Calculated properties

Calculations on the reaction Ti(CH3)Cl3* → Ti(CH2)Cl3* + H* on Al-terminated γ-TiAl(110) precovered with 6.6 C2H5 per nm² (1.37 nm² cell) with harmonic transition-state theory on optB88-vdW//rev-vdW-DF2 (remark: the same calculation in rev-vdW-DF2 missed its lab check on clean surfaces' barriers; the surface itself rearranges; the layer rearranges into a higher form than its reference, and a lower one may exist; may include a further rebuilding of the surface; may be too fast, as any rise to the separated fragments isn't counted) yield a log₁₀ of the reaction probability per gas-surface collision at 300 °C, without blocking by the layer of -23.1.
With ωB97X-D3(BJ) (ωB97X-V for some structures), we obtain for the oxidative addition reaction MoI4 + Si2H6 → Mo(SiH3)2I4 in the gas phase (remark: spin-contaminated) an entropy change at 298 K and 1 bar from the separated reactants to the singlet activated complex of step 1 of 2 of -179.8 J/(mol K) and a ΔZPE‡ relative to separated reactants (singlet path, step 1 of 2) of 6.3 kJ/mol.
With DD-PBE0 on HSE06 geometries, we obtain for calcium on the aluminum site (CaAl) in AlN (charge +1, spin 1, about Cs symmetry, nucleus: N with 3 Al at 1.91 to 1.94 Å and 1 Ca at 2.23 Å, with the most spin, mean of 2 alike) a ¹⁴N isotropic hyperfine coupling constant of 10.9 MHz, a ¹⁴N anisotropic hyperfine constant b (A∥ = a + 2b) of 17.8 MHz, a ¹⁴N NQCC of 5.22 MHz and a N↑ − N↓ in the atom's Voronoi cell of 0.752 electrons.
With rev-vdW-DF2, we obtain for SiH3 adsorbed at 3.4 acac nm⁻² precoverage on the Si-terminated CoSi2(111) surface (1.49 nm² cell, acac: acetylacetonate) (remark: the surface itself rearranges; the layer rearranges into a higher form than its reference, and a lower one may exist; the layer has a lower arrangement that the search missed) a net QTAIM charge on the adsorbate of -0.27 e, a change in surface work function after adsorption of -0.22 eV and a top harmonic vibrational frequency of the adsorbed species of 2164 1/cm.